Simulation summary

Within PBEsol+SOC, cadmium tin nitride (CdSnN2) (I-42d) is found to have a formation energy of 0.16 eV per atom.
C2PSeTi4 (P-6m2) was studied in PBEsol, where its elastic constant C33 equals 360.0 GPa, its elastic constant C44 equals 173.7 GPa, its Poisson's ratio (Hill average) equals 0.214, its longitudinal speed of sound in a polycrystal equals 8.284 km/s, its transverse speed of sound in a polycrystal equals 4.995 km/s and its elastic Debye temperature equals 706.0 K.